Computed values

Q: What does ωB97X-D3(BJ) give for the gas-phase protolysis TaH2Cp2I + HI → TaHCp2I2 + H2?
A: The Ta-I distance (new bond in the first product) is 2.83 Å, the Ta-I Mayer bond order (new bond in the first product) is 0.90, the Hirshfeld charge on the Ta in the first product is 0.35 e, the H-H distance (new bond in the second product) is 0.76 Å and the H-H Mayer bond order (new bond in the second product) is 1.00.